cyclic adsorbate cyclo[C(CH)CCCCH(O)] on an Ir(100) slab / rev-vdW-DF2 / shortest bond from adsorbate C to surface Ir 2.06 Å / shortest bond from adsorbate O to surface Ir 2.17 Å / C-H bond length within the adsorbate 1.10 Å / longest C-C bond length within the adsorbate 1.56 Å / C-O bond length within the adsorbate 1.45 Å